Calculated properties

According to GGA-PBEsol, a (10$\bar{1}$0) slab of NiAs-type aluminum monophosphide (P6$_3$/mmc) (18.6 Å film) has an electron work function of 5.72 eV.
At the LDA+SOC level, a slab model of the (101) surface of IrTa (about 11 Å thick ({210} on the underlying cubic axes), with Pd for the outermost Ir) shows an electron work function of 4.85 eV.